Calculated properties

With r2SCAN, we obtain for Cu₂SiO₃ (110) (Cmc2₁) (film thickness 14.0 Å) a surface energy σ of 0.65 J/m2.
With r2SCAN+rVV10, we obtain for La₂Ni₃Si₂ (001) (C2/m) (film thickness 11.9 Å) (remark: doubtful: it includes the strain energy of another functional's geometry) a surface energy σ of 1.64 J/m2.
Calculations on the (110) surface of TaAu5 (C2/m) (5.6 Å film) with PET-OMAD-S (machine-learned potential) yield a surface energy σ of 1.45 J/m2.
Calculations on the (11-20) surface of Cd5SSeTe3 (R3m) (8.9 Å film) with Stillinger-Weber (force field) yield a surface energy σ of 0.63 J/m2.
With PBEsol, we obtain for In₄GaP₄Sb (010) (Imm2) (film thickness 4.2 Å) a surface energy σ of 0.51 J/m2.
Calculations on TiNi₅ (010) (Cmmm) (film thickness 10.5 Å) with r2SCAN yield a surface energy σ of 2.33 J/m2.
Calculations on Ti₃Mo₂Pt (010) (Cmmm) (film thickness 19.9 Å) with MACE-MPA-0 (machine-learned potential) yield a surface energy σ of 1.95 J/m2.
With PBEsol, we obtain for SrCaCr₂O₈ (100) (I4̄m2) (film thickness 11.1 Å) a surface energy σ of 0.28 J/m2.